First-principles data

- La₂CoPtO₆ (space group #14), neutral H in an interstitial position (Hᵢ), 40-site supercell, all Δμ = 0 relative to the elemental phases: r²SCAN+rVV10 (remark: doubtful: it includes the strain energy of another functional's geometry) E_form 1.18 eV
- Pb₃SSe₂ (space group #2), As-for-Se substitution (As_Se) (site 1 of 2), sublattice concentration 1/8: DFT (LDA) (remark: doubtful: it includes the strain energy of another functional's geometry) substitution energy 1.29 eV
- Y₂NiF₈(110) surface (space group #12), 11.0 Å thick: PBEsol+U largest single-site spin moment (m_max) 1.771 μ_B
- GaAl₂PAs₂ (space group #71): DFT (LDA) (remark: doubtful: it includes the strain energy of another functional's geometry) formation energy -0.21 eV/atom
- Li₂BrI (space group #8): WC (remark: doubtful: it includes the strain energy of another functional's geometry) formation energy -1.50 eV/atom
- HfWRuC (space group #187), Re-for-W substitution (Re_W), sublattice concentration 1/8: DFT (PBEsol) average DOS within approximately ±0.4 eV of the Fermi level 0.538 states/eV per atom
- TiTa3Mo4 (space group P4/mmm), neutral Ta vacancy (site 2 of 3), 32-atom cell: hybrid DFT (HSE06) average DOS within approximately ±0.4 eV of the Fermi level 0.785 states/eV per atom
- MgHgSe₂ (space group #31), I-for-Se substitution (I_Se) (next to 1 Hg and 3 Mg), sublattice concentration 1/16: vdW-DF (remark: doubtful: it includes the strain energy of another functional's geometry) substitution energy 0.35 eV
- Cu₅Al₄ (space group #139): PET-MAD-S 1.6 (machine-learned potential) formation energy -0.15 eV/atom
- YCoGa₅ (space group #123), Ni-for-Co substitution (Ni_Co), sublattice concentration 1/4: DFT (PBEsol) average DOS within approximately ±0.4 eV of the Fermi level 0.358 states/eV per atom
- Pt₂Pd₇(101̄0) surface (space group #189), 13.1 Å thick: HISS average DOS within approximately ±0.2 eV of the Fermi level 0.907 states/eV per atom
- La₂Au₄ZnGa₃ (space group #115), Cd-for-Ga substitution (Cd_Ga) (5-fold site), sublattice concentration 1/12: DFT (r2SCAN) (remark: doubtful) substitution energy 0.60 eV
- Ag₂HgSI₂(100) surface (space group #36), 20.3 Å thick: r²SCAN+rVV10 surface energy σ 0.27 J/m^2
- PdNiGa (space group #129), Al-for-Ga substitution (Al_Ga), sublattice concentration 1/8: r²SCAN+SOC average DOS within approximately ±0.4 eV of the Fermi level 0.591 states/eV per atom
- MgZnSi₂P₄ (space group #82): DFT (PBEsol) theoretical VBM–CBM gap 1.19 eV
- Ga2Al3O8 (space group C2/m), P substituting for O (site 1 of 3), 1 in 16: SevenNet-0 (machine-learned potential) substitution energy 3.72 eV